C2H2 adsorbed on α-cristobalite SiO2(101) with 2.4 OSiMe3 and 2.4 OH per nm² (coverage 0.61 per nm², reacted: C3H5 (with CH3 from the surface, on Si)) was studied in rev-vdW-DF2//r2SCAN+rVV10 (remark: not checked against measurements; one of several forms of this termination; other products may be lower), where its reactive adsorption energy from the gas (negative if exothermic) equals -1.94 eV. An F atom (bonded to C, and to Ti of the surface; F-C 1.57 Å, F-surface Ti 2.10 Å; one of 2 alike) of intact adsorbed hexafluorobutadiene on clean C54-TiSi₂(001) (0.64 nm⁻² coverage) was studied in r2SCAN ΔSCF on r2SCAN+rVV10 geometries (remark: its lab check passed, but had no case like this; the thin slab distorts; the surface is metastable, as it has a lower form; at best metastable, as a reacted form is lower), where its F 1s binding energy (referenced to the Fermi level, calibrated to one measured line) equals 685.64 eV. Sc-doped wurtzite GaN with Sc on 50% of cation sites, confined to alternate (0001) planes (fully relaxed Ga₂₄Sc₂₄N₄₈ supercell) was studied in r2SCAN+rVV10, where its a-axis length equals 3.362 Å and its cell length c equals 5.231 Å. Within r²SCAN, diffusion of O-site Cl via O vacancies in rutile stannic oxide (path: the lowest for long-range travel, charge +3) (remark: a rival form or path lies close; not checked against measurements) is found to have an Em(ΔV/V0 = -1.5%, hydrostatic strain) of 1.834 eV, an Em(ΔV/V0 = +1.5%, hydrostatic strain) of 1.820 eV, a diffusion barrier at -2% equibiaxial strain in the (001) plane of 1.726 eV, a diffusion barrier at +2% equibiaxial strain in the (001) plane of 1.893 eV, a lowest migration barrier over all orientations with uniaxial stress along [100] giving -1% strain of 1.816 eV and a lowest migration barrier over all orientations with uniaxial stress along [100] giving +1% strain of 1.835 eV. a single Ag adatom on a 1.5% biaxially compressed Ag(111) surface was studied in GGA-PBEsol (remark: the same calculation in r2SCAN+rVV10 missed its lab check on metal adatoms), where its atomic adsorption energy with respect to the isolated atom (negative means binding) equals -2.299 eV. dissociative electron attachment to gas-phase GaH(PH₃) producing GaH⁻ and PH₃ was studied in r2SCAN-D4//ωB97X-D3(BJ) (remark: not checked against measurements), where its Eth (thermochemical, 0 K) equals 0.02 eV. Within r2SCAN+rVV10, the reaction MoO2Cl2 → MoO2Cl* + Cl* at a full inhibitor layer of HCOOH (bound by HCOOH → CHO2* + ½ H2; 7.2 per nm²), less one molecule per cell, on clean Mo(110) surface (A = 1.54 nm² per cell) is found to have a net Bader charge of the reacting Cl atom at the TS of -0.63 e. A surface Ir atom (bonded to 5 O; 1.3 Å below the surface's top heavy atom; one of 6 alike) of bare, unpassivated (110) IrO₂ was studied in r2SCAN on r2SCAN+rVV10 geometries (remark: the thin slab distorts), where its net Bader charge of the iridium atom in the ground state equals 1.54 e and its net Bader charge of the core-ionized iridium atom, core-hole charge included equals 1.34 e. A Cl atom (in Cl3MoO; bonded to Mo, and to Ru of the surface) of reacted MoOCl4 (split into Cl3MoO (on Al and Ru) and Cl (on Al and Ru)) on bare, unpassivated (110) RuAl (1.00 nm⁻² coverage) was studied in PBEsol ΔSCF on r2SCAN+rVV10 geometries (remark: not checked against measurements; other products may be lower), where its Cl 2p3/2 BE shift (after adding the work function of the surface without adsorbates, reference: Cl attached to Mo in MoOCl₄ vapor) equals -2.09 eV. The reaction C6H15OSi* + H* → C6H16OSi at a full inhibitor layer of butyl(dimethylamino)dimethylsilane (bound by SiMe2(nBu)(NMe2) + H* → SiC6H15* + C2H7N; 2.5 per nm²) on amorphous HfO₂ with 6.7 OH per 100 Å² of surface (A = 1.19 nm² per cell) was studied in transition-state theory on ωB97M-V//r2SCAN+rVV10 (remark: r2SCAN+rVV10 missed its lab check on layers' densities and losses; crowded by its periodic images; one patch of a glass that a learned potential made; other bonds change too; the loss may only thin the layer), where its log10 of the site-normalised net rate (s⁻¹) at 150 °C, parallel reactions not considered equals -0.5, its log10 of the site-normalised net rate (s⁻¹) at 250 °C, parallel reactions not considered equals 3.6, its log10 of the site-normalised net rate (s⁻¹) at 350 °C, parallel reactions not considered equals 6.3 and its log10 of the site-normalised net rate (s⁻¹) at 450 °C, parallel reactions not considered equals 8.3. an intermediate of the gas-phase ligand exchange MoO2Br2 + BCl3 → MoO2BrCl + BBrCl2 (singlet, with both the old and the new bonds) was studied in ωB97X-D3(BJ), where its distance between the Mo and Br atoms whose bond is broken in the reaction equals 2.57 Å, its Mayer bond order for the molybdenum–bromine bond that undergoes cleavage in the reaction equals 0.69, its distance between the B and Cl atoms whose bond is broken in the reaction equals 1.91 Å, its Mayer bond order for the boron–chlorine bond that undergoes cleavage in the reaction equals 0.85, its Mo-Cl bond distance (bond that forms during the reaction) equals 2.57 Å and its Mayer bond index of the Mo-Cl bond that the reaction creates equals 0.53. Within harmonic transition-state theory on r2SCAN+rVV10//rev-vdW-DF2, the F-transfer step from adsorbed SiF₃ to the Rh(111) surface, SiF₃* → SiF₂* + F* (remark: the same calculation in rev-vdW-DF2 missed its lab check on barriers; the slab's lower magnetic state isn't used) is found to have a log10 kf(200 °C) in s⁻¹ of -1.1, a log10 kf(300 °C) in s⁻¹ of 1.3, a log10 kf(400 °C) in s⁻¹ of 3.1 and a log10 of the backward rate constant in site⁻¹ s⁻¹ at 300 °C and unit coverages of 9.2.